First-principles data

Task: estimate the GFN1-xTB (tight binding) result for ordered MoS$_{1.5}$Se$_{0.25}$Te$_{0.25}$ [Pm] (P = 8 GPa).
Answer: hole mass (harmonic mean over directions) 0.889 m_e

Q: What does GGA-PBE give for SnBaF₆ [R3̄]?
A: The lattice constant a is 6.340 Å, the lattice constant c is 15.97 Å, the density is 3.315 g/cm³ and the mean distance to the nearest neighbour is 2.072 Å.

Task: estimate the GGA-PBEsol result for CuPd$_{2}$ [Cmcm] (P = 8 GPa).
Answer: volume 13 Å³ per atom

Task: estimate the GFN1-xTB (tight binding) result for ordered CuCl$_{0.5}$Br$_{0.5}$ [P3m1] (biaxial ε$_{∥}$ = +1.6%, (0001) plane).
Answer: hole mass (harmonic mean over directions) 3.524 m_e, energy relative to the unstrained cell 2.563 meV/atom and mean in-plane stress, positive in tension 1.133 GPa